DFT results

compound; symmetry; case; theory; result; measured
rock-salt InN; Fm-3m; -; PBE+rVV10L; "Poisson's ratio from the Hill-averaged bulk and shear moduli 0.255; speed of sound (longitudinal, polycrystalline) 5.966 km s⁻¹; transverse elastic wave velocity in the polycrystal 3.419 km s⁻¹; Debye temperature ΘD from the average sound velocity 482.1 K"; InN (P63mc): Debye temperature 660 K (calorimetric, fit over narrow temperature range, heat capacity Debye fit)
tetragonal Ba3TaTi2O9 (barium tantalum titanium oxide); P4/mmm, tetragonal; +1% (001) biaxial strain; r²SCAN; lattice strain perpendicular to the (001) planes -0.710 %; -